Calculated properties

Q: What does r²SCAN give for double perovskite Sr2InNbO6 (P2_1/c, monoclinic) (at T = 600 K)?
A: The κL is 2.1 W/(m K), the kL (no isotope scattering) is 2.1 W/(m K), the κph with boundary scattering for 100 nm grains is 1.9 W/(m K), the lattice heat diffusivity is 0.72 mm²/s, the ρc_v is 2.91 MJ/(m³ K) and the heat-capacity-weighted phonon–phonon linewidth in per cent of frequency is 7.1.

Task: estimate the r²SCAN result for hexagonal La3ZnAlS7 (P6_3, hexagonal) (remark: without LO-TO splitting).
Answer: top zone-centre optical mode 471 1/cm

Q: What does PBEsol + SOC give for WAlB (Cmcm)?
A: The λe-ph is 0.25, the partial λ of the lowest three phonon branches relative to λ_tot is 38 %, the superconducting transition temperature is 0.00 K, the Tc^aniso is 0.00 K, the γ (with electron-phonon mass enhancement) is 1.7 mJ/(K² mol of formula units) and the electronic density of states N(EF) for both spin directions is 0.19 per eV per atom.

Q: What does r²SCAN give for triclinic V7S8 (P-1, triclinic) (at T = 600 K)?
A: The Λ_median of heat-carrying phonons is 25 nm, the v_median of heat-carrying phonons is 3.5 km/s and the median heat-carrier lifetime is 6.4 ps.